Computed values

DFT (PBEsol) gives Mo2NbHf2C4 (C2/m, no. 12) a magnetic moment per atom of 0.00 Bohr magnetons per atom.
hybrid DFT (HSE06) predicts that NaZn3AlS5 (Pmn21) has a computed band-gap energy of 3.13 eV.
r2SCAN+rVV10 gives K3RbS4 (P-3m1, no. 164) a magnetic moment per atom of 0.00 Bohr magnetons per atom.
RPBE predicts that the (211) face of Ni4MgAs2 (P42/mnm, no. 136) has a RPBE adsorption energy of H of -0.46 eV, a CH3 adsorption energy (RPBE) of 0.80 eV and a difference in adsorption energy (H minus CH3) calculated with the RPBE functional of -1.26 eV.
r2SCAN+rVV10 gives the (01-12) face of LiBiF6 (lithium hexafluorobismuthate) (R-3, no. 148) an ionization energy (IE) calculated with a semilocal XC functional of 11.08 eV and a χ (semilocal DFT) of 7.39 eV.
VASP (PBE+U) gives Be in 6 nm of Ga22In14N36 a defect level above the VBM of 0.7638 eV.
r2SCAN+rVV10 gives GaGe14VO32 (Cmmm) a B0 of 255 GPa.
VASP (PBEsol with hybrid band edges) predicts that Ge-doped AlSb (10^19 cm⁻³) grown at 800 °C with an anion share of 0.5 has a log₁₀ of the hole density in cm⁻³ of 18.67, a log₁₀(solubility/cm⁻³) of 19.93 and a supersaturation Δμ of -0.209 eV.
DFT (r2SCAN) predicts that PdSr (Cmcm, no. 63) has a volumetric mass density of 5.94 g/cc, a ΔE vs. competing phases of -13 meV/atom, a cohesion energy of 3.55 eV per atom and a DOS(EF) of 0.24 per eV per atom.
r2SCAN+U gives NiBaRbF7 (Cc, no. 9) a formation energy from the elements of -2.70 eV per atom.
DFT (PBEsol) gives ZnNdAsO (R-3m, no. 166) an average volume per atom of 18.3 A^3/atom.
DFT (r2SCAN) predicts that AlY2Si2 (Immm, no. 71) has a volumetric mass density of 4.26 g/cc, a ΔE vs. competing phases of -13 meV/atom and a DOS(EF) of 0.45 per eV per atom.
DFT (r2SCAN) gives CaWO4 (calcium tungstate) (I41/a, no. 88) a m*_DOS,e of 3.90 mₑ, a minimum directional electron effective mass of 3.31 mₑ, an effective electron mass mn* in the direction of largest mass of 6.28 mₑ, an interband spacing to the next-higher band at the electron band edge of 0.45 eV, a hole DOS mass of 6.33 mₑ and a minimum eigenvalue of the hole effective-mass tensor of 2.23 mₑ.
VASP (PBE, rigid bands) predicts that Br|Si1Ge3Si1|Cl at +1.5% strain with 15×10¹² electrons per cm² has a Stark-induced change in the band gap of -23 meV, a gate bias of 1.17 V and a CET of 1.62 nm.
DFT (r2SCAN) predicts that the (100) surface of CaYAlO4 (I4mm) (against: InP) has an ionisation potential (IP) with the slab's exchange-correlation functional of 5.04 eV and an electron affinity χ at the slab's level of theory of 0.95 eV.
DFT (r2SCAN) predicts that Y2RhSi3 (P6/mmm) has an average volume per atom of 19.2 A^3/atom.
r2SCAN+rVV10 gives Cs3BrCl2 (P4/mmm, no. 123) a hole self-trapping energy of 0.84 eV and an energy of the self-trapped hole level above the valence band maximum of 2.37 eV.
DFT (r2SCAN) predicts that PaAuHg2 (Fm-3m) has a computed band-gap energy of 0.00 eV.
DFT (r2SCAN) predicts that Rb2U2O7 (rubidium diuranate) (P21/c, no. 14) has a formation energy from the elements of -3.05 eV per atom. As measured, Rb2U2O7 (phase not stated) has a formation enthalpy of -3232 kJ/mol (298.15 K, solution calorimetry).
r2SCAN+rVV10 gives Al3BC (P63/mmc, no. 194) a magnetic moment per atom of 0.00 Bohr magnetons per atom.
r2SCAN+rVV10 gives PdPb2Br6 (P21/c, no. 14) a computed direct gap Eg^dir of 1.43 eV.
r2SCAN, with faces that PET-OMat relaxed and DFT didn't predicts that Li2RhIr (P-3m1) (face: (0 0 1)) has a formation energy of a 5 nm nanoparticle (slabs relaxed with an MLIP only) of -0.056 eV per atom.
DFT (r2SCAN) gives InScLa2O6 (R3, no. 146) a formation energy from the elements of -3.29 eV per atom.
hybrid DFT (HSE06) predicts that KSnCl3 (potassium trichlorostannate) (Pnma, no. 62) has a computed direct gap Eg^dir of 4.11 eV.